Calculated properties

formula  symmetry  method  remark  result
MgAu2S4  I41/a  r2SCAN+D3(BJ)  -  electron effective mass 1.14 electron masses
hexagonal KLaO2  No. 194  LDA  doubtful  hole mass (harmonic mean over directions) 1.759 m_e
rhombohedral ZnAg  No. 166  PBEsol  -  density of states within about 0.2 eV of the Fermi level 0.279 states/eV per atom; mean Fermi velocity 11.95 10⁵ m/s; Drude plasma energy (mean over directions) 8.866 eV; Drude plasma energy (in the basal plane) 8.570 eV; Drude plasma energy (along c) 9.429 eV; resistivity times mean free path, ρλ (mean over directions) 8.462 10⁻¹⁶ Ω m²
cubic ScAg2Zn  No. 225  HISS  -  lowest optical phonon at the zone centre (negative if imaginary) 92.82 cm⁻¹